Computed values

With r2SCAN meta-GGA, we obtain for AsP in #156 a density ρ of 3.48 g/cm3 and an energy of cohesion of 3.07 eV atom⁻¹.
Calculations on Ga₃AlN₄ in #31 with r2SCAN meta-GGA yield a density ρ of 5.45 g/cm3, a formation energy with respect to competing phases of 2 meV per atom and an energy of cohesion of 4.80 eV atom⁻¹.